Calculated properties

DD-RSH-CAM predicts that WMgCd2O6 (space group No. 14) has a strong optical absorption onset E_onset at 10 μm⁻¹ of 5.153 eV, a 589 nm reflectivity of 13.42 %, a RI at 589 nm of 2.156, an extinction coefficient κ (λ = 589 nm) of 0.000, a RI at 193 nm of 1.929 and an extinction coefficient κ (λ = 193 nm) of 1.758.

LAK gives ZrCu3LiTe4 (space group No. 215) (sheared by +3.6% between the [001] and [110] axes) a strong optical absorption onset E_onset at 10 μm⁻¹ of 2.209 eV, a 589 nm reflectivity of 34.36 %, a RI at 589 nm of 3.819, an extinction coefficient κ (λ = 589 nm) of 0.226, a RI at 193 nm of 2.204 and an extinction coefficient κ (λ = 193 nm) of 1.782.

Experiment gives Bi4Ti3O12 (phase not stated) a refractive index of 2.6725 (at 589 nm). r2SCAN0 predicts that Bi4Ti3O12 (space group I4/mmm) has a strong optical absorption onset E_onset at 10 μm⁻¹ of 5.429 eV, a 589 nm reflectivity of 17.01 %, a RI at 589 nm of 2.404, an extinction coefficient κ (λ = 589 nm) of 0.000, a RI at 193 nm of 3.536 and an extinction coefficient κ (λ = 193 nm) of 1.268.

HSE12 predicts that BAsH5Br (space group No. 36) has a strong optical absorption onset E_onset at 10 μm⁻¹ of 6.596 eV, a 589 nm reflectivity of 7.130 %, a RI at 589 nm of 1.729, an extinction coefficient κ (λ = 589 nm) of 0.000, a RI at 193 nm of 2.291 and an extinction coefficient κ (λ = 193 nm) of 0.026.

Experimentally, SnO (P4/nmm) has a refractive index of 2.78 (at 589 nm). DSH gives tin monoxide (SnO) (space group No. 29) a strong optical absorption onset E_onset at 10 μm⁻¹ of 3.554 eV, a 589 nm reflectivity of 19.52 %, a RI at 589 nm of 2.583, an extinction coefficient κ (λ = 589 nm) of 0.000, a RI at 193 nm of 1.718 and an extinction coefficient κ (λ = 193 nm) of 1.327.

PBEsol gives indium niobate (InNbO4) (space group No. 13) (+1.5% uniaxial deformation along [010], cell otherwise fixed) a strong optical absorption onset E_onset at 10 μm⁻¹ of 3.663 eV, a 589 nm reflectivity of 18.48 %, a RI at 589 nm of 2.508, an extinction coefficient κ (λ = 589 nm) of 0.000, a RI at 193 nm of 1.780 and an extinction coefficient κ (λ = 193 nm) of 1.265.

evGW0@PBEsol predicts that PbN3Br (space group No. 11) (keeping the PbN3Cl lattice) has a strong optical absorption onset E_onset at 10 μm⁻¹ of 4.267 eV, a 589 nm reflectivity of 17.40 %, a RI at 589 nm of 2.431, an extinction coefficient κ (λ = 589 nm) of 0.000, a RI at 193 nm of 2.256 and an extinction coefficient κ (λ = 193 nm) of 1.624.

r²SCAN gives InAl3AsSb3 (space group Amm2) a strong optical absorption onset E_onset at 10 μm⁻¹ of 2.145 eV, a 589 nm reflectivity of 36.99 %, a RI at 589 nm of 4.060, an extinction coefficient κ (λ = 589 nm) of 0.411, a RI at 193 nm of 0.915 and an extinction coefficient κ (λ = 193 nm) of 2.364.

PBEsol predicts that GaNaTe2 (space group No. 115) (biaxially strained by +1% in the (001) plane) has a strong optical absorption onset E_onset at 10 μm⁻¹ of 2.311 eV, a 589 nm reflectivity of 27.45 %, a RI at 589 nm of 3.164, an extinction coefficient κ (λ = 589 nm) of 0.325, a RI at 193 nm of 1.412 and an extinction coefficient κ (λ = 193 nm) of 2.114.

HSE06 predicts that TiCs2F2Cl4 (space group No. 12) has a strong optical absorption onset E_onset at 10 μm⁻¹ of 3.954 eV, a 589 nm reflectivity of 7.347 %, a RI at 589 nm of 1.744, an extinction coefficient κ (λ = 589 nm) of 0.000, a RI at 193 nm of 1.778 and an extinction coefficient κ (λ = 193 nm) of 0.178.

Measurements on ZrTiO4 (Pbcn) find a refractive index of 2.2 (film, at 500 nm). mBJ predicts that ZrTiO4 (space group No. 12) has a strong optical absorption onset E_onset at 10 μm⁻¹ of 4.204 eV, a 589 nm reflectivity of 13.57 %, a RI at 589 nm of 2.167, an extinction coefficient κ (λ = 589 nm) of 0.000, a RI at 193 nm of 2.243 and an extinction coefficient κ (λ = 193 nm) of 1.229.

r²SCAN predicts that tristrontium tungstate (Sr3WO6) (space group No. 12) has a strong optical absorption onset E_onset at 10 μm⁻¹ of 4.012 eV, a 589 nm reflectivity of 13.38 %, a RI at 589 nm of 2.154, an extinction coefficient κ (λ = 589 nm) of 0.000, a RI at 193 nm of 1.579 and an extinction coefficient κ (λ = 193 nm) of 0.612.

HSE06 predicts that Al4Ga4P5As3 (space group No. 25) (2 GPa) has a strong optical absorption onset E_onset at 10 μm⁻¹ of 3.438 eV, a 589 nm reflectivity of 26.84 %, a RI at 589 nm of 3.150, an extinction coefficient κ (λ = 589 nm) of 0.001, a RI at 193 nm of 2.080 and an extinction coefficient κ (λ = 193 nm) of 2.970.

As measured, unstrained AgGaS2 (chalcopyrite, I-42d) has a refractive index of 2.4. PBEsol predicts that tetragonal silver gallium sulfide (biaxially strained by +2.4% in the (100) plane) has a strong optical absorption onset E_onset at 10 μm⁻¹ of 2.353 eV, a 589 nm reflectivity of 27.09 %, a RI at 589 nm of 3.134, an extinction coefficient κ (λ = 589 nm) of 0.323, a RI at 193 nm of 2.384 and an extinction coefficient κ (λ = 193 nm) of 1.929.

In the lab, CuSO4 (Pnma) shows a refractive index of 1.733 (at 589 nm, 298 K). r²SCAN predicts that copper sulfate (CuSO4) (space group No. 15) has a strong optical absorption onset E_onset at 10 μm⁻¹ of 2.326 eV, a 589 nm reflectivity of 13.43 %, a RI at 589 nm of 2.139, an extinction coefficient κ (λ = 589 nm) of 0.173, a RI at 193 nm of 1.660 and an extinction coefficient κ (λ = 193 nm) of 0.098.

PBEsol gives SnPbK2GeS4 (space group No. 8) a strong optical absorption onset E_onset at 10 μm⁻¹ of 1.496 eV, a 589 nm reflectivity of 30.69 %, a RI at 589 nm of 3.339, an extinction coefficient κ (λ = 589 nm) of 0.666, a RI at 193 nm of 1.297 and an extinction coefficient κ (λ = 193 nm) of 1.855.

r²SCAN gives CdHgMg2Te4 (space group No. 156) (keeping the Mg2HgZnTe4 lattice) a strong optical absorption onset E_onset at 10 μm⁻¹ of 2.663 eV, a 589 nm reflectivity of 23.39 %, a RI at 589 nm of 2.856, an extinction coefficient κ (λ = 589 nm) of 0.211, a RI at 193 nm of 1.705 and an extinction coefficient κ (λ = 193 nm) of 2.322.

evGW@r2SCAN predicts that Li8SnGeO8 (space group Amm2) (+4.5% shear strain between [010] and [001]) has a strong optical absorption onset E_onset at 10 μm⁻¹ of 7.116 eV, a 589 nm reflectivity of 5.468 %, a RI at 589 nm of 1.610, an extinction coefficient κ (λ = 589 nm) of 0.000, a RI at 193 nm of 1.830 and an extinction coefficient κ (λ = 193 nm) of 0.000.

Measurements on unstrained CaZrO3 (orthorhombic perovskite, Pnma) find a refractive index of 2.05 (at 589 nm, least principal value). r²SCAN predicts that orthorhombic CaZrO3 (space group Pnma) (-0.8% uniaxial strain along [010]) has a strong optical absorption onset E_onset at 10 μm⁻¹ of 4.940 eV, a 589 nm reflectivity of 12.78 %, a RI at 589 nm of 2.113, an extinction coefficient κ (λ = 589 nm) of 0.000, a RI at 193 nm of 2.552 and an extinction coefficient κ (λ = 193 nm) of 1.259.

HSE06+D3 predicts that orthorhombic silicon disulfide (biaxially strained by -1.5% in the (010) plane) has a strong optical absorption onset E_onset at 10 μm⁻¹ of 5.261 eV, a 589 nm reflectivity of 11.70 %, a RI at 589 nm of 2.039, an extinction coefficient κ (λ = 589 nm) of 0.000, a RI at 193 nm of 2.893 and an extinction coefficient κ (λ = 193 nm) of 0.372.

r2SCAN0+SOC gives ZrCu3NaSe2S2 (space group No. 35) a strong optical absorption onset E_onset at 10 μm⁻¹ of 4.550 eV, a 589 nm reflectivity of 16.28 %, a RI at 589 nm of 2.353, an extinction coefficient κ (λ = 589 nm) of 0.000, a RI at 193 nm of 1.819 and an extinction coefficient κ (λ = 193 nm) of 1.395.

r2SCAN+D3(BJ) predicts that BNH5F (space group No. 36) has a strong optical absorption onset E_onset at 10 μm⁻¹ of 7.783 eV, a 589 nm reflectivity of 4.096 %, a RI at 589 nm of 1.508, an extinction coefficient κ (λ = 589 nm) of 0.000, a RI at 193 nm of 1.687 and an extinction coefficient κ (λ = 193 nm) of 0.000.

HSE06 predicts that ZnMgGeO4 (space group No. 8) has a strong optical absorption onset E_onset at 10 μm⁻¹ of 5.241 eV, a 589 nm reflectivity of 8.221 %, a RI at 589 nm of 1.804, an extinction coefficient κ (λ = 589 nm) of 0.000, a RI at 193 nm of 2.005 and an extinction coefficient κ (λ = 193 nm) of 0.269.

In experiments on SnS2 (P-3m1), the refractive index is 2.16 (at 589 nm, least principal value). LDA predicts that 4H-SnS2 (space group P63mc) has a strong optical absorption onset E_onset at 10 μm⁻¹ of 2.422 eV, a 589 nm reflectivity of 30.06 %, a RI at 589 nm of 3.393, an extinction coefficient κ (λ = 589 nm) of 0.328, a RI at 193 nm of 2.324 and an extinction coefficient κ (λ = 193 nm) of 2.573.

r²SCAN gives NbCuO3 (space group No. 14) (biaxially strained by +1% in the (001) plane) a strong optical absorption onset E_onset at 10 μm⁻¹ of 1.543 eV, a 589 nm reflectivity of 34.13 %, a RI at 589 nm of 3.084, an extinction coefficient κ (λ = 589 nm) of 1.432, a RI at 193 nm of 1.994 and an extinction coefficient κ (λ = 193 nm) of 1.458.

HSE06 predicts that InSc2Y2N5 (space group No. 5) has a strong optical absorption onset E_onset at 10 μm⁻¹ of 2.812 eV, a 589 nm reflectivity of 25.14 %, a RI at 589 nm of 3.011, an extinction coefficient κ (λ = 589 nm) of 0.004, a RI at 193 nm of 2.546 and an extinction coefficient κ (λ = 193 nm) of 1.420.

rMGGAC gives AlAsSiS (space group No. 156) (+1% equibiaxial strain in (0001), other strain components zero) a strong optical absorption onset E_onset at 10 μm⁻¹ of 3.168 eV, a 589 nm reflectivity of 22.34 %, a RI at 589 nm of 2.793, an extinction coefficient κ (λ = 589 nm) of 0.000, a RI at 193 nm of 2.162 and an extinction coefficient κ (λ = 193 nm) of 1.736.

HSE06 gives Pb4SSe2Te (space group No. 22) a strong optical absorption onset E_onset at 10 μm⁻¹ of 1.808 eV, a 589 nm reflectivity of 51.97 %, a RI at 589 nm of 5.827, a RI at 193 nm of 0.802 and an extinction coefficient κ (λ = 193 nm) of 1.424.

evGW0@PBEsol predicts that CdCu2SiSe4 (space group No. 31) has a strong optical absorption onset E_onset at 10 μm⁻¹ of 2.695 eV, a 589 nm reflectivity of 25.37 %, a RI at 589 nm of 3.015, an extinction coefficient κ (λ = 589 nm) of 0.195, a RI at 193 nm of 2.247 and an extinction coefficient κ (λ = 193 nm) of 1.693.

SCAN gives YLuH2O2S2 (space group Pm) (+2.4% biaxial strain in the (001) plane) a strong optical absorption onset E_onset at 10 μm⁻¹ of 4.012 eV, a 589 nm reflectivity of 15.53 %, a RI at 589 nm of 2.301, an extinction coefficient κ (λ = 589 nm) of 0.000 and an extinction coefficient κ (λ = 193 nm) of 1.294.

PBEsol predicts that hexagonal strontium nickelate (space group No. 194) has a strong optical absorption onset E_onset at 10 μm⁻¹ of 1.724 eV, a RI at 589 nm of 3.773 and an extinction coefficient κ (λ = 193 nm) of 1.027.

BEEF-vdW gives LaMoN3 (space group Ama2) (on the lattice of YMoN3) a strong optical absorption onset E_onset at 10 μm⁻¹ of 2.096 eV, a 589 nm reflectivity of 32.78 %, a RI at 589 nm of 3.611, an extinction coefficient κ (λ = 589 nm) of 0.478, a RI at 193 nm of 2.132 and an extinction coefficient κ (λ = 193 nm) of 1.633.